Simulation summary

Calculations on [Au(C3H3N2)2]⁻(aq) (linear, singlet, ligand bound by 2 ring N; ligand, in any protonation state: pyrazole) with B3LYP-D4/C-PCM with no outer waters yield a zero-point energy of 315.0 kJ/mol and a coordination number of Au of 2.